[MS0] FeLiO2 [I41/amd], spins parallel: spin polarization ratio near the Fermi energy = -47.55 %
[GGA-PBEsol] FeCaSrGeO6 [P4/nmm] (remark: doubtful): spin polarization ratio near the Fermi energy = -50.25 %, maximum site-projected spin moment = 2.865 Bohr magnetons
[GGA-PBEsol] Ce2Ru2Al2C [C2/m]: spin polarization ratio near the Fermi energy = 47.12 %, maximum site-projected spin moment = 0.373 Bohr magnetons
[MS-PBEl] TiKCs2F6 [Fm-3m], -1.5% biaxial strain in the (111) plane: spin polarization ratio near the Fermi energy = 100 %, maximum site-projected spin moment = 0.919 Bohr magnetons
[GGA-PBEsol] NiCo4Pd3 [Pm]: spin polarization ratio near the Fermi energy = -72.23 %, maximum site-projected spin moment = 1.949 Bohr magnetons
[GGA-PBEsol] Cu2Co2Ti3 [I4/mmm], at 9 GPa: spin polarization ratio near the Fermi energy = -15.02 %
[MGGAC] Cu2CoSc3 [P4/mmm] (remark: doubtful): spin polarization ratio near the Fermi energy = 12.83 %
[LDA] Hf2VS6 [R-3], at 2 GPa: spin polarization ratio near the Fermi energy = 90.52 %, maximum site-projected spin moment = 0.885 Bohr magnetons
[GGA-PBEsol] GaAl3Hg4Co4Rh4 [P-43m], at 3 GPa: spin polarization ratio near the Fermi energy = -16.01 %, maximum site-projected spin moment = 0.210 Bohr magnetons
[r²SCAN] Fe2SrBaO6 [P4/mmm], +6.75% shear strain between [001] and [100] (remark: doubtful): spin polarization ratio near the Fermi energy = 29.71 %
[LDA+U] AuCu3InDy [R3m]: spin polarization ratio near the Fermi energy = -8.10 %, maximum site-projected spin moment = 5.031 Bohr magnetons
[GGA-PBEsol] Cr2ScSi2 [I4/mmm], on the lattice of SmCr2Si2 (remark: doubtful): spin polarization ratio near the Fermi energy = 42.43 %
[r²SCAN] Ni3Mn2 [R-3m], -3.6% biaxial strain in the (10-10) plane, other dimensions held: spin polarization ratio near the Fermi energy = -21.56 %
[GGA-PBEsol] HFeOSe [Pm], -3% biaxial strain in the (010) plane (remark: doubtful): spin polarization ratio near the Fermi energy = -19.58 %
[GGA-PBEsol] Ir3MoSc4 [I4/mmm] (remark: doubtful): spin polarization ratio near the Fermi energy = -16.49 %, maximum site-projected spin moment = 0.453 Bohr magnetons
[GGA-PBEsol] pyrochlore V2Y2O7, at 4.5 GPa: spin polarization ratio near the Fermi energy = 97.49 %, maximum site-projected spin moment = 0.999 Bohr magnetons
[HISS] Co5Al4Ge [P4/mmm] (remark: doubtful): spin polarization ratio near the Fermi energy = -15.80 %
[MGGAC] Ni5Pr [P6/mmm], +1.6% biaxial strain in the (0001) plane (remark: doubtful): spin polarization ratio near the Fermi energy = -45.71 %, maximum site-projected spin moment = 1.847 Bohr magnetons
[r²SCAN] Ti5Co6Nb [Cmmm], at 8 GPa: spin polarization ratio near the Fermi energy = 66.15 %, maximum site-projected spin moment = 1.381 Bohr magnetons
[GGA-PBEsol] Fe2Ca3O5F2 [I4/mmm]: spin polarization ratio near the Fermi energy = -36.66 %, maximum site-projected spin moment = 2.820 Bohr magnetons
[r²SCAN] La6GdSe8 [Fm-3m]: spin polarization ratio near the Fermi energy = -8.10 %, Hill shear modulus = 34.11 GPa, Young's modulus (Voigt–Reuss–Hill average) = 86.52 GPa, elastic stiffness c11 = 150.1 GPa, elastic stiffness c12 = 18.37 GPa, elastic stiffness c44 = 21.24 GPa
[r2SCAN+D3(BJ)] NiNO2F6 [Cmmm]: spin polarization ratio near the Fermi energy = -96.36 %, maximum site-projected spin moment = 0.280 Bohr magnetons
[GGA-PBEsol] CoNi3Cu3 [I4mm]: spin polarization ratio near the Fermi energy = -67.21 %, maximum site-projected spin moment = 1.611 Bohr magnetons
[HSE06] AlZn7Eu2 [P-4m2], +1% uniaxial strain along [110]: spin polarization ratio near the Fermi energy = -1.88 %, maximum site-projected spin moment = 6.997 Bohr magnetons, strain energy per atom = 0.315 meV/atom, tension-positive uniaxial stress = 0.458 GPa